DFT results

At the TASK level, H_i near a-SiO2 on β-Ga2O3(-201) (z = 1.6 Å into a-SiO2 (z = 0 at interface 2), nearest bonded atoms 1 O at q = +1 and 1 Ga at q = -1) (remark: one site in one model; one charge is only metastable; the H stays a proton, with its electrons on the stack's own atoms; not converged with the cell's size; its depth differs with its charge; the same calculation in HSE06 missed its lab check) shows a defect transition energy (+1/0) measured upward from the top of the β-Ga2O3 valence band of 5.89 eV.

According to TASK, C on O's site with added H near the interface of amorphous Al2O3 on β-Ga2O3(-201) (depth 3.4 Å in β-Ga2O3 (from interface 1)) (remark: one site in one model; a metastable level in HSE06; the passivant doesn't stay bonded at the defect; includes a wider rearrangement of the stack; an unsure charge correction; the same calculation in HSE06 missed its lab check) has a defect transition energy (+5/+4) measured upward from the top of the β-Ga2O3 valence band of 2.41 eV and a defect transition energy (+4/+3) measured upward from the top of the β-Ga2O3 valence band of 0.53 eV.